Calculated properties

## δ-MoN (P6₃mc)
G0W0@r²SCAN results
hot-electron lifetime at 2 eV (G0W0): 7.0 fs
inelastic mean free path of electrons at 2 eV from one-shot GW: 2.1 nm
inelastic mean free path of electrons at 5 eV from one-shot GW: 0.6 nm
G0W0 hole lifetime at 2 eV: 6.4 fs
inelastic scattering length of holes at 2 eV in the G0W0 approximation: 2.0 nm

## Y₃AuAl₃ (Cmcm), start: r²SCAN
G0W0@r²SCAN results
hot-electron lifetime at 2 eV (G0W0): 3.6 fs
inelastic mean free path of electrons at 2 eV from one-shot GW: 1.4 nm
G0W0 hole lifetime at 2 eV: 2.3 fs
inelastic scattering length of holes at 2 eV in the G0W0 approximation: 0.8 nm
inelastic mean free path of electrons at 5 eV from one-shot GW: 0.3 nm

## SrPd₂Zn₂ (I4/mmm)
G0W0@r²SCAN results
hot-electron lifetime at 2 eV (G0W0): 6.6 fs
inelastic mean free path of electrons at 2 eV from one-shot GW: 4.5 nm
inelastic mean free path of electrons at 5 eV from one-shot GW: 0.9 nm
G0W0 hole lifetime at 2 eV: 15.5 fs
inelastic scattering length of holes at 2 eV in the G0W0 approximation: 3.6 nm

## NbMo (Pm3̄m)
G0W0@r²SCAN results
hot-electron lifetime at 2 eV (G0W0): 16.1 fs
inelastic mean free path of electrons at 2 eV from one-shot GW: 10.1 nm
inelastic mean free path of electrons at 5 eV from one-shot GW: 1.3 nm
G0W0 hole lifetime at 2 eV: 5.8 fs
inelastic scattering length of holes at 2 eV in the G0W0 approximation: 2.2 nm

## Pd₄Au₃ (Immm)
G0W0@r²SCAN results
hot-electron lifetime at 2 eV (G0W0): 9.2 fs
inelastic mean free path of electrons at 2 eV from one-shot GW: 10.8 nm
inelastic mean free path of electrons at 5 eV from one-shot GW: 3.2 nm
G0W0 hole lifetime at 2 eV: 1.6 fs
inelastic scattering length of holes at 2 eV in the G0W0 approximation: 0.4 nm

## Li2SrAg2 (P4/mmm)
G0W0@r²SCAN results
hot-electron lifetime at 2 eV (G0W0): 3.4 fs
inelastic mean free path of electrons at 2 eV from one-shot GW: 2.2 nm
inelastic mean free path of electrons at 5 eV from one-shot GW: 0.6 nm
G0W0 hole lifetime at 2 eV: 3.3 fs
inelastic scattering length of holes at 2 eV in the G0W0 approximation: 2.8 nm

## HfTiC₂ (R3̄m)
G0W0@r²SCAN results
hot-electron lifetime at 2 eV (G0W0): 18.4 fs
inelastic mean free path of electrons at 2 eV from one-shot GW: 9.2 nm
inelastic mean free path of electrons at 5 eV from one-shot GW: 1.6 nm
G0W0 hole lifetime at 2 eV: 15.5 fs
inelastic scattering length of holes at 2 eV in the G0W0 approximation: 8.4 nm

## CaCuSn (Imm2)
G0W0@r²SCAN results
hot-electron lifetime at 2 eV (G0W0): 8.9 fs
inelastic mean free path of electrons at 2 eV from one-shot GW: 3.05 nm
inelastic mean free path of electrons at 5 eV from one-shot GW: 0.5 nm
G0W0 hole lifetime at 2 eV: 5.9 fs
inelastic scattering length of holes at 2 eV in the G0W0 approximation: 2.1 nm

## BaPd2Ge (Pmmn)
G0W0@r²SCAN results
hot-electron lifetime at 2 eV (G0W0): 4.9 fs
inelastic mean free path of electrons at 2 eV from one-shot GW: 2.5 nm
inelastic mean free path of electrons at 5 eV from one-shot GW: 0.8 nm
G0W0 hole lifetime at 2 eV: 9.8 fs
inelastic scattering length of holes at 2 eV in the G0W0 approximation: 1.8 nm

## BaOsSi (P4/nmm)
G0W0@r²SCAN results
hot-electron lifetime at 2 eV (G0W0): 3.6 fs
inelastic mean free path of electrons at 2 eV from one-shot GW: 1.4 nm
inelastic mean free path of electrons at 5 eV from one-shot GW: 0.7 nm
G0W0 hole lifetime at 2 eV: 3.3 fs
inelastic scattering length of holes at 2 eV in the G0W0 approximation: 1.02 nm

## WC-type ZrSe
G0W0@r²SCAN results
hot-electron lifetime at 2 eV (G0W0): 9.5 fs
inelastic mean free path of electrons at 2 eV from one-shot GW: 4.7 nm
inelastic mean free path of electrons at 5 eV from one-shot GW: 0.9 nm
G0W0 hole lifetime at 2 eV: 6.2 fs
inelastic scattering length of holes at 2 eV in the G0W0 approximation: 3.0 nm

## BaPdSn (P2₁/c)
G0W0@r²SCAN results
hot-electron lifetime at 2 eV (G0W0): 6.7 fs
inelastic mean free path of electrons at 2 eV from one-shot GW: 2.0 nm
inelastic mean free path of electrons at 5 eV from one-shot GW: 0.7 nm
G0W0 hole lifetime at 2 eV: 6.6 fs
inelastic scattering length of holes at 2 eV in the G0W0 approximation: 1.5 nm

## V₄Ga₂N (I4₁/amd)
G0W0@r²SCAN results
hot-electron lifetime at 2 eV (G0W0): 3.5 fs
inelastic mean free path of electrons at 2 eV from one-shot GW: 0.5 nm
inelastic mean free path of electrons at 5 eV from one-shot GW: 0.3 nm
G0W0 hole lifetime at 2 eV: 3.4 fs
inelastic scattering length of holes at 2 eV in the G0W0 approximation: 0.5 nm

## Ni₄Ga₃Si (R3)
G0W0@r²SCAN results
hot-electron lifetime at 2 eV (G0W0): 10.3 fs
inelastic mean free path of electrons at 2 eV from one-shot GW: 6.1 nm
inelastic mean free path of electrons at 5 eV from one-shot GW: 2.72 nm
G0W0 hole lifetime at 2 eV: 10.2 fs
inelastic scattering length of holes at 2 eV in the G0W0 approximation: 0.8 nm

## Zr₄In₂N (I4₁/amd)
G0W0@r²SCAN results
hot-electron lifetime at 2 eV (G0W0): 5.0 fs
inelastic mean free path of electrons at 2 eV from one-shot GW: 1.3 nm
inelastic mean free path of electrons at 5 eV from one-shot GW: 0.3 nm
G0W0 hole lifetime at 2 eV: 5.0 fs
inelastic scattering length of holes at 2 eV in the G0W0 approximation: 1.0 nm

## LaLuPt (P4/nmm)
G0W0@r²SCAN results
hot-electron lifetime at 2 eV (G0W0): 7.3 fs
inelastic mean free path of electrons at 2 eV from one-shot GW: 0.6 nm
inelastic mean free path of electrons at 5 eV from one-shot GW: 0.3 nm
G0W0 hole lifetime at 2 eV: 2.0 fs
inelastic scattering length of holes at 2 eV in the G0W0 approximation: 0.79 nm